First-principles data

SiO2 on Si(001) (model 3), Si atom (bonded to 1 O at 1.66 Å and 3 Si at 2.37 to 2.61 Å; 1.4 Å from the defect's centre; 0.9 Å into the Si from the interface) at an O vacancy (charge 0; 0.4 Å into the Si from the interface) in a stack; HSE06 ΔSCF (remark: atoms' shifts narrowly missed their lab check; one small model of the interface; the frozen core made Si's shifts 12% too large in test molecules); ΔBE (Si 2p, same atom, with defect minus without) -0.59 eV